Calculated properties

DFT-LDA gives Co4Ge7Si (C2) (+0.75% uniaxial strain along [100]) a density of electronic states g(E) within roughly 0.4 eV on either side of the Fermi level of 0.437 states/eV per atom. WC gives NbAl5 (P-3m1) a density of electronic states g(E) within roughly 0.4 eV on either side of the Fermi level of 0.475 states/eV per atom. r2SCAN meta-GGA predicts that SnGe7Pb4 (Cm) has a density of electronic states g(E) within roughly 0.4 eV on either side of the Fermi level of 0.186 states/eV per atom. LAK predicts that WSnS2Te2 (Imm2) has a density of electronic states g(E) within roughly 0.4 eV on either side of the Fermi level of 0.321 states/eV per atom. PBE+D2 gives Heusler MnNi2Sb (Fm-3m) a density of electronic states g(E) within roughly 0.4 eV on either side of the Fermi level of 0.539 states/eV per atom, a DOS spin polarization near EF of -10.39 % and a maximum site-projected spin moment of 3.371 μ_B. vdW-DF-cx predicts that ReMoO6 (P4/nmm) has a density of electronic states g(E) within roughly 0.4 eV on either side of the Fermi level of 0.174 states/eV per atom. r2SCAN+D3(BJ) gives TaWS2Se2 (P3m1) (+1% biaxial strain in the (0001) plane) a density of electronic states g(E) within roughly 0.4 eV on either side of the Fermi level of 0.321 states/eV per atom, an E_strain of 3.027 meV/atom and an average in-plane stress (σxx + σyy)/2 (tensile > 0) of 2.507 GPa. DFT (PBE) predicts that Zr4Mo5Fe3 (C2/m) has a density of electronic states g(E) within roughly 0.4 eV on either side of the Fermi level of 0.955 states/eV per atom, a DOS spin polarization near EF of 7.23 % and a maximum site-projected spin moment of 1.725 μ_B. DFT (PBE) predicts that HfTa3O8 (Pmmm) (-3% uniaxial strain along [010]) has a density of electronic states g(E) within roughly 0.4 eV on either side of the Fermi level of 0.421 states/eV per atom. DFT (PBE) gives Hf2ZrTaO8 (Pmm2) (-1% biaxial strain in the (001) plane) (remark: doubtful) a density of electronic states g(E) within roughly 0.4 eV on either side of the Fermi level of 0.301 states/eV per atom. DFT (PBEsol) gives NbMnIrNi (Pmm2) a density of electronic states g(E) within roughly 0.4 eV on either side of the Fermi level of 0.955 states/eV per atom and a maximum site-projected spin moment of 2.660 μ_B. WC gives Co3NiSi8 (Cmmm) a density of electronic states g(E) within roughly 0.4 eV on either side of the Fermi level of 0.282 states/eV per atom. DFT-LDA gives Ta3Nb3C2P4 (P-3m1) a density of electronic states g(E) within roughly 0.4 eV on either side of the Fermi level of 0.658 states/eV per atom. DFT (PBEsol) predicts that ZnNi2O4 spinel has a density of electronic states g(E) within roughly 0.4 eV on either side of the Fermi level of 0.537 states/eV per atom and a maximum site-projected spin moment of 0.784 μ_B. DFT (PBE) gives YMn2Ge2C (P4/mmm) (spins ferromagnetic) a density of electronic states g(E) within roughly 0.4 eV on either side of the Fermi level of 0.678 states/eV per atom, a DOS spin polarization near EF of -15.15 % and a maximum site-projected spin moment of 0.674 μ_B. r2SCAN meta-GGA predicts that Fe (I4/mmm) (+1.6% uniaxial strain along [100], other dimensions held) has a density of electronic states g(E) within roughly 0.4 eV on either side of the Fermi level of 1.137 states/eV per atom, a maximum site-projected spin moment of 2.550 μ_B, an E_strain of 3.566 meV/atom and a uniaxial stress (tension positive) of 6.688 GPa. Experimentally, unstrained Fe (fcc, Fm-3m) has an ordered moment of 0.7 μB (for Fe, metastable fcc phase). r2SCAN meta-GGA gives TaReSi (Ima2) a density of electronic states g(E) within roughly 0.4 eV on either side of the Fermi level of 0.417 states/eV per atom. DFT (PBE) predicts that Ti5HfCN5 (Cm) (+0.5% uniaxial strain along [100]) has a density of electronic states g(E) within roughly 0.4 eV on either side of the Fermi level of 0.366 states/eV per atom, an E_strain of 0.334 meV/atom and a uniaxial stress (tension positive) of 2.338 GPa. DFT (PBEsol) predicts that Li2Fe2PAs (P4mm) (spins ferromagnetic) has a density of electronic states g(E) within roughly 0.4 eV on either side of the Fermi level of 0.558 states/eV per atom, a maximum site-projected spin moment of 0.002 μ_B and a DOS spin polarization near EF of -12.74 %. r2SCAN meta-GGA gives Nb3W3Co6Ni (Cm) a density of electronic states g(E) within roughly 0.4 eV on either side of the Fermi level of 1.031 states/eV per atom. rVV10 gives cobalt(II) telluride (CoTe) (P63/mmc) a density of electronic states g(E) within roughly 0.4 eV on either side of the Fermi level of 0.857 states/eV per atom. r2SCAN meta-GGA gives delta-MoN (P63mc) (remark: doubtful: the average over energy may be far from the value at the Fermi level itself, and can even change the other way) a density of electronic states g(E) within roughly 0.4 eV on either side of the Fermi level of 0.363 states/eV per atom. DFT-LDA predicts that WMo2ReSe8 (P-6m2) (remark: doubtful: the average over energy may be far from the value at the Fermi level itself, and can even change the other way) has a density of electronic states g(E) within roughly 0.4 eV on either side of the Fermi level of 0.251 states/eV per atom. DFT (PBEsol) predicts that Ag2CoSn (Pm) (no spin) has a density of electronic states g(E) within roughly 0.4 eV on either side of the Fermi level of 0.754 states/eV per atom and an energy relative to the ferromagnetically initialized state of 41.52 meV per Co atom.